According to r2SCAN, C₂Hf₃Sb₂Ti (space group P3m1) has a reflectivity (450 nm) of 43 %, a reflectivity (550 nm) of 53 %, a reflectivity (633 nm) of 56 % and a reflectivity (650 nm) of 58 %. According to r2SCAN, CaGaGeRh₃ (space group P6̄m2) has a reflectivity (450 nm) of 51 %, a reflectivity (550 nm) of 67 %, a reflectivity (633 nm) of 64 % and a reflectivity (650 nm) of 64 %. At the r2SCAN level, AsN₂SbTi₄ (space group P6̄m2) shows a reflectivity (450 nm) of 49 %, a reflectivity (550 nm) of 53 %, a reflectivity (633 nm) of 55 % and a reflectivity (650 nm) of 55 %. At the r2SCAN level, B₄NiSc (space group I4/mmm) shows a reflectivity (450 nm) of 44 %, a reflectivity (550 nm) of 48 %, a reflectivity (633 nm) of 52 % and a reflectivity (650 nm) of 51 %.